DFT results

compound & symmetry & case & method & remark & Voronoi spin population of the atom [electrons] \\
\hline
ferroelectric orthorhombic hafnium(IV) oxide & - & silicon-vacancy pair (Si_{Hf}–V_{O}), charge -3, spin 1/2, on the O site with 3 Hf at a mean 2.10 Å, about C1 symmetry, nucleus: Hf with 6 O at 2.08 to 2.76 Å and 1 Si at 2.59 Å, 2.59 Å from the atom with the most spin & PBEsol on HSE06 geometries & the electron may be partly the host's own & 0.214 \\
4H-SiC & P63mc & B on Si's site next to F on C's site, 4H polytype, charge +1, spin 1/2, on the hexagonal site of Si and the quasi-cubic site of C, about C1 symmetry, nucleus: Si with 4 C at 1.89 to 1.92 Å, 3.11 Å from the atom with the most spin & DD-PBE0 on HSE06 geometries & this charge is never the stable one & 0.018 \\